Calculated properties

The ligand transfer F* + TiBr4 → Br* + TiFBr3, which hands Br to a top Zr atom (originally bonded to 6 F) on β-ZrF4 (100) surface (surface area of 1.54 nm² per cell) was studied in r2SCAN+rVV10 (remark: the saddle may be that of another motion), where its Bader charge of the reacting Zr atom at the transition state equals 2.79 e, its Bader charge of the reacting F atom at the transition state equals -0.75 e, its Bader charge of the reacting Ti atom at the transition state equals 2.02 e and its Bader charge of the reacting Br atom at the transition state equals -0.55 e.